Calculated properties

* URhIn(10-10) surface (P-62m), film 18.5 angstroms in thickness: DFT (LDA) net moment 0.7 μB per atom
* Sc2Pt4AlGe(010) surface (Amm2), film 8.8 angstroms in thickness: DFT-HSE06 (remark: doubtful: it includes the strain energy of another functional's geometry) surface energy 1.8 J/m²
* YAlC (Cmcm), (110) surface, 13.0 Å film: PET-OMAD-S (machine-learned potential) surface energy 2.1 J/m²
* NbMoC2 (P-62m): DFT (LDA) density of states within about 0.4 eV of the Fermi level 0.576 states/eV per atom
* KLaS2 (R-3m): HISS+SOC calculated smallest direct gap 4.170 eV
* ordered In0.25Ga0.75Se0.75S0.25 (Pm), free-standing 2D crystal, 2-layer stack: rVV10 (remark: doubtful) electron affinity 4.5 eV
* ordered Cd0.8Hg0.2O(100) surface (C2/m), film 4.8 angstroms in thickness: DFT (LDA) calculated smallest direct gap 0.385 eV
* YO2(010) surface (C2/m), film 9.3 angstroms in thickness: DFT-HSE06 surface energy 1.4 J/m²
* La3Mn2Sb3O14 (R-3m), Bi substituting for Mn (8-fold site), 1 in 4: DFT-r2SCAN (remark: doubtful: the moment doesn't fit the electron count, so bands are partly filled on this k-mesh) net spin moment of the cell 14.91 μB, largest spin moment on one atom 4.401 μB
* Ta2AuAl(110) surface (P4/mmm), film 8.1 angstroms in thickness: r²SCAN+rVV10 (remark: doubtful: it includes the strain energy of another functional's geometry) surface energy 2.4 J/m²
* LaRu2Ga2B (P4/mmm), Sn substituting for Ga, 1 in 8: DFT-PBEsol density of states within about 0.4 eV of the Fermi level 0.355 states/eV per atom
* Ca3N2 (C2/m): DFT-HSE06 calculated smallest direct gap 2.437 eV [lab value: Ca3N2 (α, anti-bixbyite, Ia-3): band gap = 1.55 eV]